Compound  Space group  Theory  Remark  Result
Co2NiBe3  P-3m1, #164  r2SCAN  the magnetic order is undecided  largest atomic moment 0.26 μB; magnetisation 0.00 T; size of the spin polarisation at Fermi level 0.00 %; lead of parallel spins over the best other order -1 meV per magnetic atom
TiV4O5  I4/m, #87  r²SCAN+U  -  largest atomic moment 2.20 μB; magnetisation 0.00 T; lead of parallel spins over the best other order -317 meV per magnetic atom
BaFeSi4O10  P4/ncc  r²SCAN+U  the magnetic order is undecided  largest atomic moment 3.45 μB; magnetisation 0.20 T; lead of parallel spins over the best other order 0.0 meV per magnetic atom
Th2ScSi2  P4/mbm  r2SCAN  the magnetic order is undecided  largest atomic moment 0.12 μB; magnetisation 0.04 T; size of the spin polarisation at Fermi level 8 %; lead of parallel spins over the best other order 2 meV per magnetic atom
LaNiO3  R-3  r2SCAN  -  largest atomic moment 1.42 μB; magnetisation 0.00 T; lead of parallel spins over the best other order -13 meV per magnetic atom
V3O7  Pmmn, #59  r2SCAN  -  largest atomic moment 0.56 μB; magnetisation 0.00 T; lead of parallel spins over the best other order -4 meV per magnetic atom
Ag8MnIn7Te12Se3I  P1, #1  r²SCAN+rVV10  -  largest atomic moment 4.33 μB; magnetisation 0.00 T; lead of parallel spins over the best other order -5 meV per magnetic atom
KCu3Ni3Sc(P2O7)4  P2, #3  r²SCAN+U  -  largest atomic moment 1.74 μB; magnetisation 0.00 T; lead of parallel spins over the best other order -7 meV per magnetic atom
ScRhMo2O8  Immm, #71  r²SCAN+U  -  largest atomic moment 0.56 μB; magnetisation 0.00 T; lead of parallel spins over the best other order -14 meV per magnetic atom
KNi16Be12HgSe4  P4/mmm, #123  r2SCAN  the magnetic order is undecided  largest atomic moment 0.48 μB; magnetisation 0.10 T; size of the spin polarisation at Fermi level 2 %; lead of parallel spins over the best other order 0.0 meV per magnetic atom
Fe2Si  P-3m1, #164  r2SCAN  -  largest atomic moment 2.83 μB; magnetisation 0.00 T; size of the spin polarisation at Fermi level 0.00 %; lead of parallel spins over the best other order -27 meV per magnetic atom
Ba5La3Sb6  P1, #1  r²SCAN+rVV10  the magnetic order is undecided  largest atomic moment 0.06 μB; magnetisation 0.01 T; size of the spin polarisation at Fermi level 2 %
Ba12V4O19  C2/m, #12  r2SCAN  the magnetic order is undecided  largest atomic moment 0.85 μB; magnetisation 0.07 T; size of the spin polarisation at Fermi level 100 %; lead of parallel spins over the best other order 1 meV per magnetic atom
MnTiO4  P21/c, #14  HSE06  -  largest atomic moment 2.55 μB; magnetisation 0.00 T; lead of parallel spins over the best other order -6 meV per magnetic atom
Pb7EuTh8Cl48  P-3  r²SCAN+rVV10  the magnetic order is undecided  largest atomic moment 6.84 μB; magnetisation 0.04 T; lead of parallel spins over the best other order 0.0 meV per magnetic atom
FeRuRhGe  F-43m, #216  r2SCAN  -  largest atomic moment 3.32 μB; magnetisation 1.01 T; size of the spin polarisation at Fermi level 43 %; lead of parallel spins over the best other order 147 meV per magnetic atom
ordered Cs0.5Rb1.5MgVF6  P63/mmc, #194  r²SCAN+U  -  largest atomic moment 2.20 μB; magnetisation 0.00 T; lead of parallel spins over the best other order -58 meV per magnetic atom
Cr2VBO6  P-1, #2  r2SCAN  -  largest atomic moment 2.40 μB; magnetisation 0.00 T
Ca3MnFe12Ti16O48  Fmm2, #42  r²SCAN+U  the magnetic order is undecided  largest atomic moment 4.31 μB; magnetisation 0.38 T; lead of parallel spins over the best other order -3 meV per magnetic atom
Ni8Si  I4/mmm, #139  r2SCAN  -  largest atomic moment 0.58 μB; magnetisation 0.48 T; size of the spin polarisation at Fermi level 46 %; lead of parallel spins over the best other order 25 meV per magnetic atom
HgMnTeO6  P312, #149  r²SCAN+U  -  largest atomic moment 2.63 μB; magnetisation 0.31 T; lead of parallel spins over the best other order 1 meV per magnetic atom
NaGdGe30Te24Se8  Cm, #8  r²SCAN+rVV10  the magnetic order is undecided  largest atomic moment 7.01 μB; magnetisation 0.05 T; lead of parallel spins over the best other order 0.0 meV per magnetic atom
Gd2AlO3N  I4mm, #107  r2SCAN  -  largest atomic moment 6.85 μB; magnetisation 0.00 T; lead of parallel spins over the best other order -3 meV per magnetic atom
Co3WN4  I-42m, #121  r2SCAN  -  largest atomic moment 1.96 μB; magnetisation 0.00 T